DFT results

When the second transition state in the aqueous cleavage of the Ge-O bond of Ge(OH)F2-OSiH3 (a cluster model of SiGe's oxide) by F⁻ (3 further explicit waters, etchant at 1 mol/L, associative path; at this point: H transfer) is calculated with ωB97M-V/SMD//B3LYP-D4, the WBI(Ge–O_leaving) is 0.67, the IAO atomic charge at the Ge centre is 1.82 e and the q_IAO(leaving O) is -0.97 e.